Q: What does r²SCAN give for Sr₂Y₂O₄IBr (P4mm, #99) (superlattice with 1/1 periodicity)?
A: The average volume per atom is 22 Å³/atom.